First-principles data

orthorhombic Mo$_3$B$_4$ (Immm), lattice fixed to that of Ta$_3$B$_4$
functional: r²SCAN
remark: without LO-TO splitting
top zone-centre optical mode: 712 1/cm

rhombohedral RbAlIn$_2$I$_6$ (R3)
functional: PBEsol
remark: without LO-TO splitting
top zone-centre optical mode: 223 1/cm